Calculated properties

Q: What does DFT (r2SCAN) give for AuIn₄Sb₅ in Imm2?
A: The atomic volume is 33.9 Å³/atom.